Simulation summary

When YZnPS (R-3m, no. 166) is calculated with HSE06+D3, the cell volume per atom is 21.9 Å³/atom.
When Hf4AlP (I422, no. 97) is calculated with GGA-PBEsol, the cell volume per atom is 18.3 Å³/atom.
When Mg4Cd5HgTe10 (C222) is calculated with GGA-PBEsol, the cell volume per atom is 33.9 Å³/atom.
We ran GGA-PBEsol on Ba2TiMnSe6 (P-3m1, no. 164) and found that its cell volume per atom is 24.2 Å³/atom.